Calculations on Lu4PAsBi2 in P2/m with BEEF-vdW yield a D(E) averaged from about 0.2 eV below to about 0.2 eV above EF of 0.215 states/eV per atom.

Calculations on In5As2Sb3 in R3m with DFT-r2SCAN yield a D(E) averaged from about 0.2 eV below to about 0.2 eV above EF of 0.033 states/eV per atom.

Calculations on CaNi2InZn2 in P-3m1 with DFT-HSE06 yield a D(E) averaged from about 0.2 eV below to about 0.2 eV above EF of 0.309 states/eV per atom, a shear modulus (VRH average) of 29.72 GPa, a polycrystalline Young's modulus (Hill) of 77.35 GPa, a single-crystal elastic constant C11 of 139.3 GPa, a single-crystal elastic constant C12 of 66.78 GPa and a single-crystal elastic constant C13 of 39.62 GPa.

With AM05, we obtain for LaAuZn2Sn in I4mm a D(E) averaged from about 0.2 eV below to about 0.2 eV above EF of 0.415 states/eV per atom.